[DFT (PBEsol)] Y3Au2Ga in P4/mmm, Sc_{Y} defect (next to 4 Au and 4 Ga), 1 out of 12: mean density of states in a window of roughly ±0.4 eV centred on E_F = 0.661 states/eV per atom
[r2SCAN+rVV10] W2TiMoTe8 in P1, neutral Va_{Te} defect (site 3 of 4), calculated in a cell of 24 atoms: mean density of states in a window of roughly ±0.4 eV centred on E_F = 0.483 states/eV per atom
[r2SCAN+SOC] FeSi in Pm-3m: mean density of states in a window of roughly ±0.4 eV centred on E_F = 0.457 states/eV per atom
[r2SCAN+D3(BJ)] WTiMo2S8 in Imm2: mean density of states in a window of roughly ±0.4 eV centred on E_F = 0.250 states/eV per atom
[DFT (r2SCAN)] AlB2-type TiB2, As_{Ti} defect, 1 out of 8: mean density of states in a window of roughly ±0.4 eV centred on E_F = 0.156 states/eV per atom
[DFT (PBEsol)] WNi2 in Immm, neutral Va_{Ni} defect, calculated in a cell of 27 atoms: mean density of states in a window of roughly ±0.4 eV centred on E_F = 0.639 states/eV per atom
[HISS] Ti3Bi in C2/c, Hf_{Ti} defect (10-fold site), 1 out of 24: mean density of states in a window of roughly ±0.4 eV centred on E_F = 0.624 states/eV per atom
[vdW-DF3-opt1] L10 VIr: mean density of states in a window of roughly ±0.4 eV centred on E_F = 1.074 states/eV per atom
[DFT (LDA)] PtPdSi in Pm: mean density of states in a window of roughly ±0.4 eV centred on E_F = 0.221 states/eV per atom
[AM05] Co5Cu2Al7 in P4/mmm, Zn substituting for Al (site 1 of 4), 14.3% Zn: mean density of states in a window of roughly ±0.4 eV centred on E_F = 0.432 states/eV per atom
[hybrid DFT (HSE06)] L12 Ni3Sn in Pm-3m, Na_{Sn} defect, 1 out of 8: mean density of states in a window of roughly ±0.4 eV centred on E_F = 0.317 states/eV per atom, electron spin polarization in an energy window around E_F = -0.75 %, total magnetization of the cell = 6.546 μB, maximum atom-resolved spin moment = 0.412 μB
[DFT (r2SCAN)] LaY2In in I-4m2, neutral Va_{La} defect, calculated in a cell of 36 atoms: mean density of states in a window of roughly ±0.4 eV centred on E_F = 1.135 states/eV per atom
[DFT (LDA)] RuN2 in Pnnm: mean density of states in a window of roughly ±0.4 eV centred on E_F = 0.544 states/eV per atom
[optB88-vdW] PtSSe in P3m1, P substituting for S (site 3 of 4), 25% P: mean density of states in a window of roughly ±0.4 eV centred on E_F = 0.244 states/eV per atom
[DFT (r2SCAN)] SrCa3Ru2Ga2 in Cm: mean density of states in a window of roughly ±0.4 eV centred on E_F = 0.636 states/eV per atom, formation energy referenced to the R3m phases of Sr2RuGa and Ca2RuGa = 2.015 meV/atom
[optB88-vdW] TaWSSe3 in P-6m2, neutral Se vacancy (site 2 of 3), 36-atom cell: mean density of states in a window of roughly ±0.4 eV centred on E_F = 0.335 states/eV per atom
[r2SCAN+SOC] Ca2Au3InAl4 in P-4m2, Hg substituting for In, 1 in 4: mean density of states in a window of roughly ±0.4 eV centred on E_F = 0.387 states/eV per atom
[rev-vdW-DF2] 1T-TiTe2, Nb_{Ti} defect, 1 out of 9: mean density of states in a window of roughly ±0.4 eV centred on E_F = 0.573 states/eV per atom
[revTPSS] Ir2CuNi in Pmm2: mean density of states in a window of roughly ±0.4 eV centred on E_F = 1.152 states/eV per atom
[r2SCAN+SOC] TaNb3W3Mo in R3m: mean density of states in a window of roughly ±0.4 eV centred on E_F = 0.726 states/eV per atom
[optPBE-vdW] Ca2IrPd3Sn4 in P-4m2, Bi_{Sn} defect (site 1 of 3), 1 out of 16: mean density of states in a window of roughly ±0.4 eV centred on E_F = 0.485 states/eV per atom
[DFT (r2SCAN)] Th3P4-type La3Se4, Zr_{La} defect, 1 out of 12: mean density of states in a window of roughly ±0.4 eV centred on E_F = 0.542 states/eV per atom
[rev-vdW-DF2] HfZrCS in P-3m1, neutral Va_{S} defect, calculated in a cell of 32 atoms: mean density of states in a window of roughly ±0.4 eV centred on E_F = 0.267 states/eV per atom
[DFT (LDA)] Cu3In in P6_3/mmc: mean density of states in a window of roughly ±0.4 eV centred on E_F = 0.323 states/eV per atom